Computed values

According to r²SCAN, Ca3O6Ru (R-3) has an elastic shear modulus of 45 GPa and an E of 118 GPa.